1. Sn3Y5 (space group P6_3/mcm, #193), Sb_Sn, substituted fraction x = 1/12: r²SCAN+SOC density of electronic states g(E) within roughly 0.4 eV on either side of the Fermi level 0.604 states/eV per atom
2. Mg3Pt2PdGa3 (space group P31m), neutral Ga vacancy, 27-atom cell: OFR2 density of electronic states g(E) within roughly 0.4 eV on either side of the Fermi level 0.340 states/eV per atom
3. La5Rh2Au (space group Fmmm), neutral Au-on-Rh antisite (site 1 of 2), 32-atom cell: HSE06 density of electronic states g(E) within roughly 0.4 eV on either side of the Fermi level 0.897 states/eV per atom
4. In2Mg (space group C2/c, #15), Cu_Mg, substituted fraction x = 1/8: r2SCAN (remark: doubtful: this method may have relaxed the cell to another structure than the given one) density of electronic states g(E) within roughly 0.4 eV on either side of the Fermi level 0.376 states/eV per atom
5. Hf2TiVO8 (space group Pmmm), Er substituting for Hf (site 1 of 2), 1 in 6: PBEsol density of electronic states g(E) within roughly 0.4 eV on either side of the Fermi level 0.273 states/eV per atom, spin polarization near the Fermi level 35.89 %, total spin magnetic moment of the cell 4.99 Bohr magnetons, maximum atom-resolved spin moment 2.858 Bohr magnetons
6. TaHfSeTe3 (space group Pm, #6): r2SCAN density of electronic states g(E) within roughly 0.4 eV on either side of the Fermi level 0.433 states/eV per atom
7. MnPdSrGe2 (space group I-4m2, #119), neutral Mn_Pd, 25 atoms per supercell: LDA density of electronic states g(E) within roughly 0.4 eV on either side of the Fermi level 0.723 states/eV per atom, maximum atom-resolved spin moment 3.060 Bohr magnetons
8. AlGaAu2Ba (space group Cmme, #67), Pt_Au (5-fold site), substituted fraction x = 1/12: optB88-vdW density of electronic states g(E) within roughly 0.4 eV on either side of the Fermi level 0.561 states/eV per atom
9. Al2Co3Fe (space group P4/mmm, #123), neutral V_Co (14-fold site), 24 atoms per supercell: PBEsol density of electronic states g(E) within roughly 0.4 eV on either side of the Fermi level 0.479 states/eV per atom, spin polarization near the Fermi level -8.66 %, total spin magnetic moment of the cell 17.8 Bohr magnetons, maximum atom-resolved spin moment 2.783 Bohr magnetons
10. Al2Pt3Ca (space group P6/mmm, #191), Sc_Ca, 25% Sc substitution: HSE06 (remark: doubtful) density of electronic states g(E) within roughly 0.4 eV on either side of the Fermi level 0.270 states/eV per atom
11. Ba8RhPt3 (space group R-3m), neutral O interstitial, 24-atom cell: r2SCAN density of electronic states g(E) within roughly 0.4 eV on either side of the Fermi level 0.573 states/eV per atom
12. D022 vanadium trialuminide: SCAN density of electronic states g(E) within roughly 0.4 eV on either side of the Fermi level 0.252 states/eV per atom
13. Sr2Rh3AgSb4 (space group P-4m2), neutral Sr vacancy, 30-atom cell: r2SCAN density of electronic states g(E) within roughly 0.4 eV on either side of the Fermi level 0.572 states/eV per atom
14. ZrHf3C2N2 (space group P4mm, #99), neutral V_Hf (site 3 of 3), 32 atoms per supercell: LDA density of electronic states g(E) within roughly 0.4 eV on either side of the Fermi level 0.177 states/eV per atom
15. tantalum(III) nitride (space group P-62m, #189), Cu_Ta (3-fold site), substituted fraction x = 1/18: HSE06 density of electronic states g(E) within roughly 0.4 eV on either side of the Fermi level 0.148 states/eV per atom
16. Al6Cu2AgPt (space group Cm, #8): BEEF-vdW density of electronic states g(E) within roughly 0.4 eV on either side of the Fermi level 0.273 states/eV per atom